DFT results

With PBE0-D3(BJ)/SMD//B3LYP-D4 with no outer waters, we obtain for the aqueous conversion of [Si(C3H3O4)(OH)3] (tetrahedral, singlet, ligand bound by 1 carboxyl O, protonated at carboxyl O) to [Si(C3H2O4)(OH)2] (tetrahedral, singlet, ligand bound by 2 carboxyl O) (balanced by liquid water; ligand, in any protonation state: malonate) (remark: not checked against measurements) a standard Gibbs energy change at 25 °C of 10.5 kJ/mol. With harmonic transition-state theory on rev-vdW-DF2, we obtain for the reaction RuO(dmbd)* → RuO* + dmbd* on Ru(0001) (dmbd: 2,3-dimethylbutadiene) (remark: this method missed its lab check on barriers; the barrier may be too low, as DFT didn't follow the whole path; DFT didn't follow the whole path; an earlier saddle may be higher) a log10 of the forward rate constant in s⁻¹ (200 °C) of 4.6, a log10 of the forward rate constant in s⁻¹ (300 °C) of 5.8, a log10 of the forward rate constant in s⁻¹ (400 °C) of 6.6 and a log10 of the backward rate constant in s⁻¹ (300 °C, per site at unit coverages) of 3.6. With harmonic transition-state theory on optB88-vdW//rev-vdW-DF2, we obtain for the reaction Ti(Cp)* + H* → Ti* + CpH* on Si-terminated C54-TiSi2(111) (remark: the same calculation in rev-vdW-DF2 missed its lab check on barriers; only an estimate, as no saddle converged) a log10 of the forward rate constant in s⁻¹ (200 °C, per site at unit coverages) of -13.7, a log10 of the forward rate constant in s⁻¹ (300 °C, per site at unit coverages) of -8.9, a log10 of the forward rate constant in s⁻¹ (400 °C, per site at unit coverages) of -5.5 and a log10 of the backward rate constant in s⁻¹ (300 °C, per site at unit coverages) of 10.9. Calculations on PdCd (P4/mmm, #123) (single-crystalline, specularity parameter p = 0, average over crystal orientations) with PBEsol + a Boltzmann size-effect model (remark: not checked against measurements; its bulk resistivity comes from a calculation that missed its lab check) yield a square-wire resistivity at 295 K (5 nm wide) of 28.4 μΩ cm, a square-wire resistivity at 295 K (10 nm wide) of 16.0 μΩ cm, a square-wire resistivity at 295 K (20 nm wide) of 9.69 μΩ cm and a square-wire resistivity at 295 K (50 nm wide) of 5.83 μΩ cm. Calculations on a top Fe atom (originally bonded to 5 O) carrying 3 acac (the surface has 3 H on its O atoms) on bare α-Fe2O3(01-12) (1.35 nm² cell) with r2SCAN+rVV10 (remark: a state may be metastable; crowded by its periodic images) yield a Bader charge of the Fe atom of 1.90 e, a total Bader charge of the ligands of -2.06 e, an outward displacement of the Fe atom of 1.30 Å, a length of the Fe atom's shortest bond to the surface of 1.98 Å and a number of the Fe atom's remaining bonds to the surface of 3. Calculations on the reaction Cu(hfac)(vtms)* → Cu(CF3C(O)CC(CF3)O)(vtms)* + H* on Al-terminated θ-CuAl2(001) precovered with 15.9 Al per nm² (1.83 nm² cell, hfac: hexafluoroacetylacetonate, vtms: vinyltrimethylsilane, SiC5H12) with RPBE//rev-vdW-DF2 (remark: the barrier may be far too high, as the path may not begin at the reactant's lowest pose; the clean surface was searched harder than the layer) yield an energy of the transition state less that on the clean surface, both relative to the gas of 0.66 eV. With PBEsol ΔSCF on r2SCAN+rVV10 geometries, we obtain for a surface Hf atom (bonded to 6 O, and to S of the adsorbate; 1.8 Å below the adsorbate-free surface's top heavy atom) beside intact adsorbed BuSH on hydroxylated (1̄11) surface of monoclinic HfO₂ with 2.3 terminal and 2.3 bridging OH groups per nm² (at a coverage of 0.76/nm²) (remark: its lab check passed, but had no case like this; its calibration, in a metal, may not carry over; less sure for a transition metal in a compound) a core-level Hf 4f7/2 binding energy (from the vacuum level of the adsorbate-free surface, calibrated to one measured line) of 21.03 eV. Calculations on an Au_Al center in ordered In₀.₁₂₅Al₀.₈₇₅N (Cm, #8) (atomically ordered alloy, substitution at the 4b Wyckoff site, 4 neighbouring N atoms, average site–N distance 1.90 Å) with r²SCAN (remark: this charge state isn't settled) yield a distance from the Au atom to its nearest neighbour, N (charge +1) of 2.13 Å, a displacement of the Au atom from the lattice site (charge +1) of 0.08 Å, a distance from the Au atom to its nearest neighbour, N (charge 0) of 2.09 Å and a displacement of the Au atom from the lattice site (charge 0) of 0.08 Å. With rev-vdW-DF2//r2SCAN+rVV10, we obtain for the reaction [C2H3O2]* + Hf(MeCp)2Me(OMe) → Me* + [C2H3O2]Hf(MeCp)2(OMe) (Hf(MeCp)2Me(OMe) = methoxo(methyl)bis(methylcyclopentadienyl)hafnium) at a full inhibitor layer of acetic acid (bound by AcOH + OH* → C2H3O2* + H2O; 3.4 per nm²), less one molecule per cell, on amorphous SiO2 with 4.1 OH per nm² (1.45 nm² cell) (remark: not checked against measurements; one patch of a glass that a learned potential made; the separated products may be too high; the slab has a lower form) a reaction energy (from the separated reactants to the separated products) of -0.72 eV. Calculations on an O atom (bonded to 1 In and 2 Ga; 3.51 Å from the defect) at an O vacancy holding one H (charge +1; as H on metal; the missing O was bonded to 1 In, 1 Ga and 1 Zn; nearest metals Ga at 1.7 Å, Zn at 1.9 Å, In at 2.9 Å, Zn at 3.5 Å and Ga at 3.5 Å) in amorphous phase of In-Ga-Zn-O with 1:2:1 cation stoichiometry with r²SCAN (remark: such values missed their lab check; a learned potential made the glass; includes a lasting rearrangement of the glass) yield a quadrupole coupling C_Q of ¹⁷O of 5.73 MHz and a field-gradient asymmetry η of 0.61. With r2SCAN+rVV10, we obtain for CF4 adsorbed on Si(111), with one H on each top Si atom (coverage 0.87 per nm², intact) a net Bader charge on the adsorbate of -0.02 e and a vacuum level shift on adsorption of -0.02 eV. Calculations on the reaction Rh(acac)* + O* → Rh(CH3C(O)CHC(CH2)O)* + OH* on Rh(111) (acac: acetylacetonate) with RPBE//rev-vdW-DF2 (remark: this method puts whole depositions too far uphill) yield a reaction energy (each species adsorbed separately) of 0.14 eV.